Simulation summary

formula	case	experimental value	functional	ΔE<sub>f</sub> [eV per atom]
rock-salt vanadium carbide	NSP calculation	VC (Fm-3m): formation enthalpy -101 kJ/mol (298 K)	r2SCAN meta-GGA	-0.53